Relaxed structures from a DFT study of the In vacancy at the P core of the 30° Shockley partial in InP (F-43m)

They can include metastable forms and reference structures, such as a clean host or a free molecule. Learned potentials proposed many of the starting structures, and made any amorphous part.

The defect in the dipole's cell (In287P288, charge -1), relaxed in r2SCAN:
575
Lattice="22.3452 -20.4671 0.9988 21.172 20.4671 -0.9253 0 0 16.707" pbc="T T T"
P 13.005 9.766 -0.417
In 27.563 7.253 -0.251
In 15.431 10.616 -0.283
In 29.923 10.739 -0.311
P 15.464 13.18 -0.253
P 17.898 6.394 -0.242
P 25.158 6.386 -0.198
In 20.318 7.231 -0.198
P 20.288 9.784 -0.209
P 27.535 9.812 -0.243
In 22.704 10.633 -0.196
P 22.708 13.188 -0.153
In 17.889 14.033 -0.171
In 25.119 14.047 -0.168
P 17.967 16.592 -0.075
P 25.208 16.601 -0.092
In 20.395 17.455 -0.049
In 13.641 -2.965 0.172
In 28.002 -2.982 0.22
P 32.979 -3.748 0.36
P 11.184 -3.547 0.421
In 32.951 -6.33 0.474
P 8.698 -7.18 0.693
In 11.051 -6.21 0.67
In 35.418 -2.929 0.847
In 6.505 -3.106 0.919
P 6.551 -0.496 0.936
In 4.166 0.418 1.016
P 10.173 -1.604 1.093
P 42.966 -0.451 1.109
In 40.573 0.42 1.172
P 35.621 -0.396 1.28
P 4.424 2.974 1.251
In 6.868 3.813 1.287
P 6.928 6.369 1.415
In 35.923 3.903 1.518
P 35.962 6.457 1.556
In 9.372 7.174 1.594
P 11.803 2.681 1.68
P 33.521 3.136 1.687
P 14.205 6.284 1.742
In 31.147 7.324 1.707
P 31.128 9.869 1.745
In 11.796 10.655 1.65
In 14.216 3.693 1.812
P 28.768 6.4 1.829
In 16.63 7.175 1.836
P 16.635 9.744 1.815
P 19.186 2.97 1.932
P 26.435 2.972 1.949
In 28.832 3.839 1.884
P 21.527 6.372 1.894
In 23.939 7.225 1.89
P 23.908 9.779 1.887
In 19.057 10.609 1.877
In 26.317 10.645 1.853
P 19.081 13.171 1.92
P 26.303 13.191 1.906
In 21.499 14.03 1.942
P 31.27 -0.454 1.971
In 12.084 0.05 1.982
In 21.599 3.818 1.954
P 21.57 16.59 2.035
In 23.997 17.436 2.007
P 16.956 -0.43 2.147
P 24.185 -0.444 2.09
In 19.352 0.419 2.109
In 26.583 0.417 2.058
P 21.936 -3.842 2.236
In 24.347 -2.996 2.249
P 19.532 -17.487 2.299
In 21.941 -16.628 2.253
P 22.007 -14.069 2.332
In 24.423 -13.221 2.336
P 19.582 -7.238 2.336
In 21.993 -6.397 2.32
P 29.238 -3.847 2.341
In 17.073 -2.988 2.265
In 33.511 0.667 2.328
In 17.197 -13.186 2.395
P 24.447 -10.661 2.361
P 17.2 -10.634 2.419
In 19.607 -9.793 2.364
In 26.868 -9.818 2.404
P 26.86 -7.258 2.368
In 14.736 -6.355 2.422
In 29.282 -6.406 2.446
P 14.671 -3.808 2.36
In 31.656 -2.954 2.384
P 31.73 -10.712 2.547
In 12.348 -9.714 2.562
P 12.323 -7.154 2.645
P 34.163 -7.234 2.59
In 36.596 -6.408 2.822
In 7.494 -6.279 2.806
P 7.865 -3.795 2.883
P 36.658 -3.846 2.917
In 39.107 -3.014 3.019
P 2.996 -0.459 3.105
In 7.401 0.502 3.08
P 39.37 -0.463 3.24
In 0.605 0.419 3.159
In 36.98 0.377 3.35
P 8.115 2.917 3.397
P 37.095 2.964 3.568
In 10.627 3.643 3.719
P 10.579 6.242 3.7
In 34.764 7.306 3.656
In 32.381 3.999 3.803
P 32.342 6.528 3.795
In 12.992 7.172 3.808
P 12.999 9.752 3.756
In 29.918 10.69 3.85
P 15.5 2.929 3.935
P 17.872 6.348 3.934
In 27.556 7.242 3.92
P 27.524 9.792 3.928
In 15.423 10.616 3.891
P 15.449 13.182 3.923
P 22.818 2.964 4.048
P 30.039 2.97 3.958
In 17.928 3.788 3.998
In 25.22 3.82 4.029
P 25.152 6.375 3.975
In 20.293 7.203 3.974
P 20.273 9.76 3.965
In 22.689 10.615 3.976
P 22.688 13.171 4.026
In 17.874 14.031 4.01
In 25.097 14.03 3.997
In 30.128 0.39 4.098
P 17.941 16.591 4.115
P 25.154 16.585 4.092
In 20.366 17.454 4.13
P 27.74 -0.456 4.183
P 20.59 -0.446 4.18
In 15.589 0.376 4.171
In 22.981 0.412 4.169
P 23.134 -17.487 4.339
In 25.556 -16.631 4.343
P 18.317 -3.846 4.336
In 20.716 -2.998 4.315
P 13.162 -0.509 4.273
In 18.316 -16.63 4.395
P 25.63 -14.071 4.429
In 20.794 -13.214 4.424
In 23.226 -9.808 4.444
P 23.211 -7.251 4.415
In 18.366 -6.398 4.426
In 25.629 -6.41 4.445
P 25.571 -3.854 4.356
P 10.86 -3.697 4.441
In 13.3 -3.083 4.446
In 27.989 -2.999 4.403
P 18.386 -14.067 4.469
In 28.054 -13.225 4.491
P 20.812 -10.654 4.45
P 28.092 -10.662 4.505
In 15.99 -9.784 4.513
P 15.962 -7.236 4.489
P 32.993 -3.738 4.533
P 13.582 -10.616 4.603
In 30.522 -9.815 4.613
P 30.535 -7.239 4.553
In 32.954 -6.323 4.648
In 11.078 -6.207 4.726
P 8.73 -7.248 4.818
In 6.436 -3.155 4.845
In 35.458 -2.971 5.017
In 33.597 0.659 5.126
P 6.587 -0.545 5.186
In 4.192 0.405 5.213
P 42.888 -0.45 5.293
In 40.497 0.422 5.372
P 4.427 2.965 5.427
P 35.842 -0.47 5.484
In 6.866 3.808 5.494
P 6.927 6.368 5.581
In 35.949 3.907 5.673
P 35.969 6.456 5.731
In 9.371 7.169 5.761
In 11.794 10.654 5.822
P 11.839 2.853 5.909
P 33.564 3.109 5.861
P 14.224 6.336 5.925
In 31.137 7.303 5.906
P 31.122 9.839 5.921
In 14.269 3.767 6.004
In 28.817 3.83 6.026
P 28.756 6.387 6.001
In 16.65 7.198 6.01
P 16.641 9.76 5.987
In 26.307 10.62 6.022
P 19.181 2.96 6.098
P 26.421 2.964 6.121
In 21.594 3.808 6.125
P 21.521 6.364 6.067
In 23.934 7.213 6.061
P 23.897 9.767 6.061
In 19.063 10.612 6.051
P 19.079 13.171 6.095
P 26.294 13.169 6.073
In 21.494 14.03 6.118
P 16.948 -0.454 6.214
P 31.475 -0.385 6.173
In 19.342 0.408 6.228
P 21.55 16.589 6.209
In 23.964 17.45 6.181
P 24.158 -0.454 6.28
In 26.546 0.41 6.258
In 21.92 -16.623 6.429
P 21.932 -3.848 6.416
In 17.079 -3.006 6.404
In 24.342 -3.004 6.429
P 19.509 -17.484 6.477
P 21.997 -14.064 6.51
In 24.413 -13.211 6.514
P 24.445 -10.652 6.537
In 19.606 -9.797 6.543
P 19.582 -7.243 6.516
P 26.868 -7.247 6.545
In 21.992 -6.402 6.499
P 14.698 -3.877 6.46
P 29.265 -3.825 6.514
In 12.065 0.34 6.473
In 17.202 -13.186 6.569
P 17.197 -10.634 6.596
In 26.868 -9.809 6.584
In 14.739 -6.42 6.588
In 29.293 -6.389 6.62
In 31.685 -2.91 6.559
P 31.73 -10.716 6.716
In 12.364 -9.811 6.703
P 12.343 -7.276 6.692
P 34.159 -7.235 6.765
In 9.981 -3.171 6.759
In 7.53 -6.444 6.918
In 36.592 -6.411 7.011
P 7.539 -3.904 7.008
P 36.644 -3.851 7.124
In 39.082 -2.996 7.208
P 2.948 -0.451 7.261
In 0.571 0.43 7.307
In 7.676 0.432 7.298
P 39.308 -0.441 7.464
In 36.917 0.464 7.607
P 8.089 2.955 7.592
P 9.918 -0.685 7.696
P 37.088 3.024 7.767
In 34.76 7.281 7.842
In 10.567 3.725 7.923
P 10.576 6.305 7.889
P 13.004 9.777 7.934
In 32.364 3.907 7.954
P 32.35 6.457 7.966
In 12.998 7.202 7.991
In 29.908 10.644 8.022
P 15.557 2.958 8.112
P 30 2.997 8.125
P 17.893 6.375 8.11
In 27.549 7.217 8.098
P 20.281 9.773 8.143
P 27.512 9.77 8.103
In 15.432 10.621 8.069
P 15.459 13.183 8.101
In 30.185 0.45 8.204
P 22.813 2.96 8.225
In 17.968 3.822 8.174
In 25.219 3.813 8.207
P 25.142 6.367 8.153
In 20.312 7.217 8.151
In 22.696 10.621 8.152
P 22.693 13.177 8.2
In 17.883 14.035 8.185
In 25.104 14.025 8.166
P 20.54 -0.442 8.348
P 27.792 -0.442 8.33
In 15.85 0.417 8.326
In 22.942 0.406 8.349
P 17.952 16.594 8.283
P 25.125 16.58 8.257
In 20.374 17.46 8.313
P 13.517 -0.51 8.399
P 23.125 -17.48 8.509
In 25.549 -16.621 8.511
P 18.304 -3.844 8.504
P 25.584 -3.848 8.53
In 20.705 -2.995 8.487
In 18.323 -16.616 8.583
P 25.628 -14.064 8.599
In 20.793 -13.209 8.607
P 20.812 -10.65 8.631
In 23.228 -9.806 8.625
P 23.215 -7.249 8.594
In 18.363 -6.399 8.603
In 25.634 -6.404 8.621
In 13.544 -3.07 8.574
In 28.003 -2.988 8.572
P 18.384 -14.056 8.653
In 28.058 -13.231 8.667
P 28.092 -10.666 8.68
In 15.982 -9.803 8.696
P 15.961 -7.252 8.674
P 30.532 -7.243 8.729
P 32.979 -3.746 8.713
P 13.573 -10.637 8.795
In 30.522 -9.819 8.785
In 11.18 -6.575 8.839
In 32.951 -6.328 8.825
P 11.22 -4.067 8.767
P 8.736 -7.287 8.991
In 6.351 -3.032 9.085
In 35.418 -2.926 9.201
P 6.385 -0.465 9.281
In 4.06 0.46 9.383
P 42.94 -0.447 9.483
In 40.552 0.424 9.535
P 35.624 -0.392 9.637
P 4.406 2.998 9.606
In 6.862 3.821 9.671
P 6.923 6.379 9.771
P 9.977 -0.648 9.941
In 35.92 3.911 9.885
P 35.952 6.467 9.939
P 11.901 2.907 10.042
P 33.519 3.138 10.048
In 9.364 7.195 9.953
In 11.796 10.666 10.004
P 14.248 6.373 10.097
In 31.143 7.29 10.061
P 31.129 9.832 10.096
In 14.311 3.813 10.168
In 28.828 3.825 10.238
P 21.528 6.373 10.247
P 28.761 6.384 10.182
In 16.672 7.221 10.189
In 23.94 7.221 10.242
P 16.654 9.78 10.168
P 23.905 9.776 10.238
In 19.075 10.628 10.23
In 26.315 10.626 10.198
P 26.308 13.18 10.241
P 31.272 -0.453 10.328
P 19.193 2.97 10.282
P 26.43 2.965 10.301
In 21.604 3.818 10.305
P 19.089 13.186 10.274
In 21.506 14.038 10.297
P 24.182 -0.448 10.436
In 12.259 0.385 10.403
In 19.363 0.419 10.443
In 26.582 0.411 10.409
P 21.562 16.597 10.392
In 23.976 17.46 10.367
P 16.971 -0.44 10.468
In 21.927 -16.621 10.61
P 21.939 -3.845 10.582
In 17.12 -2.994 10.597
In 24.349 -2.999 10.6
P 19.52 -17.482 10.655
P 22.001 -14.063 10.688
In 24.417 -13.215 10.694
P 24.444 -10.656 10.716
In 19.602 -9.796 10.723
P 26.859 -7.256 10.723
P 19.579 -7.242 10.695
In 21.992 -6.4 10.675
P 14.737 -3.869 10.681
P 29.238 -3.847 10.695
In 9.948 -3.124 10.717
In 31.656 -2.953 10.738
In 33.513 0.67 10.689
In 17.192 -13.19 10.756
P 17.192 -10.637 10.782
In 26.867 -9.815 10.761
In 14.762 -6.421 10.775
In 29.283 -6.406 10.799
P 31.729 -10.696 10.9
In 12.381 -9.836 10.921
P 34.162 -7.225 10.943
P 12.374 -7.298 10.953
In 7.539 -6.435 11.083
P 7.554 -3.884 11.141
In 36.596 -6.402 11.177
In 7.839 0.403 11.187
P 36.657 -3.841 11.274
In 39.105 -3.009 11.381
P 2.971 -0.446 11.487
In 0.586 0.43 11.533
P 39.367 -0.46 11.61
In 36.978 0.38 11.714
P 8.151 2.914 11.73
P 37.093 2.968 11.932
In 10.614 3.713 12.079
P 10.591 6.299 12.059
In 34.757 7.329 12.051
P 13.008 9.782 12.111
In 32.381 4.005 12.165
P 32.339 6.536 12.163
In 13.006 7.207 12.167
In 15.434 10.634 12.246
In 29.922 10.667 12.195
P 15.546 2.966 12.289
P 30.039 2.974 12.316
P 17.896 6.374 12.288
P 25.155 6.379 12.33
In 20.315 7.222 12.331
In 27.56 7.241 12.273
P 20.29 9.78 12.319
P 27.523 9.794 12.281
In 22.707 10.632 12.331
P 15.457 13.198 12.277
In 25.131 14.045 12.346
P 22.822 2.969 12.403
In 17.968 3.817 12.357
In 25.224 3.823 12.382
P 22.717 13.191 12.373
In 17.883 14.04 12.366
P 25.19 16.607 12.422
P 27.738 -0.454 12.538
P 20.6 -0.44 12.522
In 15.713 0.419 12.521
In 22.99 0.417 12.517
In 30.127 0.393 12.454
P 17.952 16.599 12.473
In 20.38 17.458 12.498
P 13.297 -0.455 12.593
P 23.128 -17.478 12.692
In 25.55 -16.618 12.699
P 25.569 -3.851 12.712
P 18.34 -3.843 12.684
In 13.52 -3.001 12.739
In 20.737 -2.993 12.665
In 18.314 -16.627 12.756
P 18.385 -14.064 12.83
P 25.629 -14.061 12.785
In 20.794 -13.212 12.784
P 20.811 -10.652 12.809
In 23.226 -9.806 12.802
P 23.21 -7.248 12.772
In 18.369 -6.396 12.788
In 25.63 -6.408 12.8
P 11.125 -3.851 12.842
In 27.988 -2.998 12.757
In 28.057 -13.22 12.852
P 28.093 -10.657 12.861
In 15.986 -9.792 12.881
P 15.962 -7.243 12.87
P 30.536 -7.234 12.909
P 32.991 -3.735 12.89
P 13.566 -10.584 13.039
In 30.523 -9.81 12.971
In 11.136 -6.412 13.012
In 32.954 -6.32 13.004
P 8.734 -7.253 13.165
In 6.431 -3.003 13.282
In 35.456 -2.971 13.374
P 6.752 -0.441 13.396
In 4.315 0.418 13.508
In 33.594 0.662 13.487
P 42.901 -0.448 13.674
In 40.507 0.423 13.74
P 35.836 -0.471 13.843
P 4.449 2.975 13.766
In 6.893 3.794 13.81
P 6.939 6.36 13.931
In 35.947 3.915 14.036
P 35.97 6.466 14.107
In 9.373 7.18 14.125
P 11.868 2.879 14.239
P 33.564 3.114 14.22
In 11.797 10.659 14.182
In 14.289 3.794 14.349
P 14.239 6.36 14.276
In 31.144 7.345 14.269
P 16.653 9.778 14.34
P 31.122 9.894 14.294
In 28.822 3.849 14.383
P 21.533 6.379 14.426
P 28.766 6.411 14.359
In 16.663 7.217 14.362
In 23.946 7.226 14.419
P 23.908 9.78 14.418
In 19.076 10.626 14.405
In 26.317 10.632 14.382
P 19.099 13.185 14.446
P 26.302 13.182 14.43
P 31.472 -0.382 14.53
P 19.2 2.979 14.462
P 26.428 2.975 14.476
In 21.611 3.824 14.484
In 21.518 14.043 14.47
In 24.028 17.458 14.545
P 17.007 -0.43 14.581
P 24.159 -0.445 14.635
In 19.393 0.428 14.586
In 26.548 0.42 14.612
P 21.6 16.602 14.562
P 19.515 -17.484 14.833
In 21.926 -16.624 14.789
P 14.76 -3.855 14.797
P 21.932 -3.84 14.778
In 17.141 -2.98 14.758
In 24.344 -2.996 14.786
In 12.199 0.371 14.758
P 22.002 -14.064 14.866
In 17.204 -13.18 14.932
In 24.417 -13.211 14.873
P 24.448 -10.652 14.893
In 19.608 -9.792 14.902
In 26.871 -9.807 14.94
P 19.583 -7.237 14.879
P 26.869 -7.245 14.9
In 21.994 -6.395 14.856
P 29.263 -3.823 14.869
In 9.927 -3.165 14.941
In 31.684 -2.908 14.915
P 17.199 -10.628 14.964
In 14.733 -6.398 14.954
In 29.293 -6.387 14.977
P 31.733 -10.707 15.076
In 12.338 -9.671 15.129
P 34.162 -7.231 15.121
P 12.278 -7.081 15.198
In 7.531 -6.431 15.277
In 36.595 -6.409 15.367
P 7.54 -3.893 15.366
P 36.648 -3.85 15.479
In 39.087 -2.998 15.565
P 3.055 -0.441 15.578
In 7.805 0.418 15.615
P 10.066 -0.737 15.745
In 0.648 0.421 15.66
P 39.31 -0.444 15.822
P 8.109 2.95 15.923
In 36.92 0.459 15.961
P 37.097 3.016 16.116
P 10.584 6.278 16.241
In 34.751 7.327 16.201
In 10.583 3.687 16.28
In 32.365 3.926 16.309
P 32.351 6.48 16.322
In 12.996 7.188 16.349
P 15.566 2.992 16.465
P 30.004 3.009 16.48
In 17.977 3.847 16.534
In 30.183 0.46 16.559
P 22.823 2.97 16.584
In 25.229 3.829 16.564
P 13.609 -0.43 16.721
P 20.548 -0.432 16.72
P 27.792 -0.436 16.685
In 22.951 0.415 16.712
In 15.928 0.472 16.693
P 23.148 -17.485 16.86
In 18.33 -16.618 16.938
In 25.572 -16.635 16.859
P 23.218 -7.246 16.948
P 18.298 -3.828 16.883
P 25.583 -3.843 16.886
In 20.704 -2.985 16.852
P 18.392 -14.058 17.007
P 25.637 -14.074 16.953
In 20.8 -13.209 16.961
In 28.066 -13.239 17.013
P 20.819 -10.65 16.984
P 28.095 -10.672 17.034
In 23.232 -9.803 16.979
P 15.95 -7.222 17.04
In 18.358 -6.384 16.96
In 25.636 -6.4 16.975
In 15.981 -9.775 17.056
In 30.522 -9.819 17.145
P 30.532 -7.243 17.085
P 13.561 -10.577 17.17
